{"formula": "Pr2Mo2C3", "sg": "#14", "case": "neutral Va_{C}, C-rich regime", "xc": "r2SCAN meta-GGA", "energy of formation [eV]": 1.96}
{"formula": "IrS4", "sg": "#12", "case": "neutral Va_{Ir}, Ir-rich regime", "xc": "r2SCAN meta-GGA", "energy of formation [eV]": 2.99}
{"formula": "Na2Pd3Tl", "sg": "#166", "case": "neutral Va_{Pd}, Pd-rich regime", "xc": "r2SCAN meta-GGA", "energy of formation [eV]": 1.03}
{"formula": "Mn24Al5", "sg": "#217", "case": "neutral Va_{Mn}, Mn-rich regime", "xc": "r2SCAN meta-GGA", "energy of formation [eV]": 0.13}
{"formula": "Mg2HgZnS4", "sg": "I-42m", "case": "neutral Zn vacancy, Zn-rich", "xc": "r2SCAN meta-GGA", "energy of formation [eV]": 4.24}
{"formula": "GaAlN2", "sg": "P3m1", "case": "neutral Al vacancy, Al-rich", "xc": "r2SCAN meta-GGA", "energy of formation [eV]": 9.41}
{"formula": "MgHf3Pt2", "sg": "#227", "case": "neutral Va_{Hf}, Hf-rich regime", "xc": "r2SCAN meta-GGA", "energy of formation [eV]": 1.97}
{"formula": "Ba2CaTeO6", "sg": "Fm-3m", "case": "neutral O vacancy, O-rich", "xc": "HSE06 hybrid DFT", "energy of formation [eV]": 3.77}